A surface Al atom (bonded to 3 O, and to O of the adsorbate; 0.3 Å above the adsorbate-free surface's top heavy atom) beside intact adsorbed SiMe3(OMe) on bare (0001) surface of α-Al2O3 (adsorption density 0.73 nm⁻²) was studied in r2SCAN on r2SCAN+rVV10 geometries (remark: at best metastable, as a reacted form is lower), where its atoms-in-molecules (AIM) charge on Al in the ground state equals 2.48 e and its Bader atomic charge q(Al) in the core-hole final state, hole charge counted equals 2.98 e. AlMe2Cl adsorbed on α-cristobalite SiO2(101) with 2.4 OSiMe3 and 2.4 OH per nm² (coverage 0.61 per nm², intact) was studied in rev-vdW-DF2//r2SCAN+rVV10 (remark: not checked against measurements; distant slab atoms move, so it may depend on the cell's size; one of several forms of this termination), where its adsorption energy referenced to ½ [Me2AlCl]2 equals -0.35 eV. gaseous FeI(CO)2 (name: dicarbonyliodoiron) was studied in ωB97X-D3(BJ), where its Fe–I distance equals 2.476 angstrom, its center-to-ligand Fe-C separation equals 1.947 angstrom, its angle between two Fe–C bonds equals 113 ° and its angle C-Fe-I equals 123 °. Within optB88-vdW//rev-vdW-DF2, *Al(CH2CHCH2)Cl → *Al(CH2CHCH2) + *Cl on the Al/Ir-terminated IrAl(110) facet (remark: the same calculation in rev-vdW-DF2 missed its lab check; the top lies below the separated reactants or products) is found to have a reaction barrier measured from the adsorbed reactant of 0.79 eV.